Calculated properties

[PBEsol] Lu2ScZrP4 (P2/m, no. 10): density of states within about 0.2 eV of the Fermi level = 0.217 states/eV per atom, shear modulus (Hill average) = 76.52 GPa, Young's modulus (Hill average) = 186.6 GPa, Poisson's ratio (Hill average) = 0.219, longitudinal speed of sound in a polycrystal = 5.647 km/s, transverse speed of sound in a polycrystal = 3.386 km/s
[rev-vdW-DF2] Ba2IrZnN (P4/mmm, no. 123), +2% [110] uniaxial strain: density of states within about 0.2 eV of the Fermi level = 0.494 states/eV per atom, energy relative to the unstrained cell = 0.909 meV/atom, uniaxial stress, positive in tension = 0.616 GPa
[WC] TiIrGe (P-6m2, no. 187), +1.5% [0001] uniaxial strain: density of states within about 0.2 eV of the Fermi level = 0.731 states/eV per atom, mean Fermi velocity = 3.831 10⁵ m/s
[r²SCAN] AuCu2SbS4 (I-42m, no. 121), -1% [001] uniaxial strain: density of states within about 0.2 eV of the Fermi level = 0.083 states/eV per atom, energy relative to the unstrained cell = 0.249 meV/atom, uniaxial stress, positive in tension = -0.413 GPa
[PBEsol] SbGa3P3As (R3m, no. 160): density of states within about 0.2 eV of the Fermi level = 0.336 states/eV per atom
[SCAN] WMnFeAl (F-43m): density of states within about 0.2 eV of the Fermi level = 0.107 states/eV per atom
[HSE06] TiMo3 (P4/nmm, no. 129) (remark: doubtful): density of states within about 0.2 eV of the Fermi level = 0.546 states/eV per atom
[r²SCAN] Hf2MnRh (P4/mmm), -1.6% uniaxial strain along [110]: density of states within about 0.2 eV of the Fermi level = 0.245 states/eV per atom, mean Fermi velocity = 4.302 10⁵ m/s, energy relative to the unstrained cell = 2.745 meV/atom, uniaxial stress, positive in tension = -3.384 GPa
[r²SCAN] Zr2TiCu (P4/mmm): density of states within about 0.2 eV of the Fermi level = 0.753 states/eV per atom, mean Fermi velocity = 2.968 10⁵ m/s, Drude plasma energy (mean over directions) = 3.409 eV, Drude plasma energy (in the basal plane) = 3.696 eV, Drude plasma energy (along c) = 2.748 eV, resistivity times mean free path, ρλ (mean over directions) = 16.54 10⁻¹⁶ Ω m²
[r²SCAN] Zr2S3Te (P3m1, no. 156): density of states within about 0.2 eV of the Fermi level = 0.208 states/eV per atom
[LDA] LuIr (P63/mmc), +1.2% uniaxial strain along [0001]: density of states within about 0.2 eV of the Fermi level = 0.939 states/eV per atom, mean Fermi velocity = 3.461 10⁵ m/s
[SCAN] InTe (Fm-3m): density of states within about 0.2 eV of the Fermi level = 0.463 states/eV per atom, mean Fermi velocity = 10.01 10⁵ m/s
[HSE06] VPdNi2Ge2 (P4mm, no. 99): density of states within about 0.2 eV of the Fermi level = 0.468 states/eV per atom
[r²SCAN] hexagonal diamond Sn (P63/mmc), -0.5% biaxial strain in the (0001) plane: density of states within about 0.2 eV of the Fermi level = 0.025 states/eV per atom, energy relative to the unstrained cell = 0.528 meV/atom, mean in-plane stress, positive in tension = -0.503 GPa
[BEEF-vdW] Cd4SnSSe4 (R3m, no. 160): density of states within about 0.2 eV of the Fermi level = 0.111 states/eV per atom
[LDA+SOC] 4H-copper (P63/mmc, no. 194): density of states within about 0.2 eV of the Fermi level = 0.304 states/eV per atom, mean Fermi velocity = 10.33 10⁵ m/s
[PBEsol] NiAlGe (F-43m, no. 216), P = 16 GPa: density of states within about 0.2 eV of the Fermi level = 0.311 states/eV per atom, mean Fermi velocity = 9.454 10⁵ m/s
[r²SCAN] Mn3Ga (Fm-3m, no. 225) (remark: not the ground state): density of states within about 0.2 eV of the Fermi level = 0.940 states/eV per atom, mean Fermi velocity = 3.410 10⁵ m/s, spin polarisation near the Fermi level = -59.79 %, largest spin moment on one atom = 3.901 μB; vs measured: Mn3Ga (D0_22, I4/mmm): ordered moment = 3.29 μB (for Mn, 2b site, total magnitude, tilted 21 deg from c-axis, neutron diffraction)
[r²SCAN] BaPdN (P42/mmc): density of states within about 0.2 eV of the Fermi level = 0.420 states/eV per atom
[HISS] Co2PdPt5 (I4/mmm, no. 139), under uniaxial strain of +2.4% in the [001] direction, other dimensions fixed: density of states within about 0.2 eV of the Fermi level = 0.435 states/eV per atom, spin polarisation near the Fermi level = -27.64 %, largest spin moment on one atom = 2.603 μB, uniaxial stress, positive in tension = 6.522 GPa
[PBEsol] TiVGaAl (Pmmm, no. 47): density of states within about 0.2 eV of the Fermi level = 0.681 states/eV per atom, mean Fermi velocity = 3.999 10⁵ m/s, shear modulus (Hill average) = 68.12 GPa, Young's modulus (Hill average) = 176.1 GPa, Poisson's ratio (Hill average) = 0.292, longitudinal speed of sound in a polycrystal = 6.434 km/s
[LDA+SOC] Ta3Nb2Rh (P4/mmm, no. 123): density of states within about 0.2 eV of the Fermi level = 0.813 states/eV per atom
[r²SCAN] ScAgPtZn (F-43m, no. 216), lattice fixed to that of ScRhPtZn: density of states within about 0.2 eV of the Fermi level = 0.441 states/eV per atom, mean Fermi velocity = 6.974 10⁵ m/s, Drude plasma energy (mean over directions) = 6.228 eV, resistivity times mean free path, ρλ (mean over directions) = 9.252 10⁻¹⁶ Ω m²
[rVV10] Zr5Mo (Cmmm, no. 65): density of states within about 0.2 eV of the Fermi level = 1.246 states/eV per atom